Crystal; Space group; System; Theory; Calculated energy gap [eV]
ZrPtS3Te; P3m1; +1% biaxial strain in the (0001) plane; HSEsol+SOC; 0.51